We ran DFT-HSE06 on rhombohedral Be3MgSeTe3 [R3m] (uniaxially strained by -2.4% along [0001]) and found that its mean transverse strain is 0.557 %.

When Sn3SiGe4 [Cm] is calculated with SCAN, the density of states within about 0.2 eV of the Fermi level is 0.087 states/eV per atom.

When tetragonal AlBO4Zn [I-4] ((001) in-plane biaxial strain of -1.6%) is calculated with HSE06+BSE, the binding energy of the lowest direct exciton is 0.601 eV, the energy of the lowest bright exciton is 5.924 eV and the refractive index at 589 nm with excitons is 1.773.

When GaSb (gallium(III) antimonide) ((001) in-plane biaxial strain of -1%) is calculated with DFT-r2SCAN, the mean lattice thermal conductivity at 300 K is 38.19 W/(m K), the lattice thermal conductivity across the c axis at 300 K is 37.94 W/(m K), the lattice thermal conductivity along the c axis at 300 K is 38.70 W/(m K) and the mean lattice thermal conductivity at 300 K with a single isotope of each element is 39.21 W/(m K). When unstrained GaSb (cubic, F-43m) is measured, the thermal conductivity is 0.33 W/(cm K) (300 K). When unstrained GaSb (zincblende, F-43m) is measured, the thermal conductivity is 0.32 W/(cm K) (single crystal, 300 K) and the thermal conductivity is 33 W/(m K) (298 K).

We ran DFT-HSE06 on trigonal AlAs2B3P2 [P3m1] ((0001) in-plane biaxial strain of -2%) and found that its lowest optical phonon at the zone centre (negative if imaginary) is 67.27 cm⁻¹.

We ran DFT-HSE06 on monoclinic sodium lithium zirconium selenide NaLiZrSe3 [C2/m] ((001) in-plane biaxial strain of -1.6%) and found that its calculated band gap is 1.71 eV.

When tetragonal BeSb2Si [I-42d] is calculated with SCAN+rVV10, the mean electron mass is 0.30 electron masses.

We ran GAM on tetragonal scandium copper sulfide ScCuS2 [P-421m] and found that its lowest optical phonon at the zone centre (negative if imaginary) is 37.73 cm⁻¹.

We ran DFT-PBEsol on tetragonal YPt2B2C (yttrium platinum borocarbide) [I4/mmm] and found that its volume is 12.6 Å³ per atom.

We ran DFT-PBEsol on monoclinic Cl3Hg3N [Pm] and found that its lowest optical phonon at the zone centre (negative if imaginary) is 16.46 cm⁻¹.

We ran DFT-r2SCAN on Cd2BiSbO6 [R-3] and found that its calculated band gap is 2.66 eV.

When trigonal CCuNb2S2 [P3m1] (at 5 GPa) is calculated with DFT-r2SCAN, the change in volume is -2.826 %.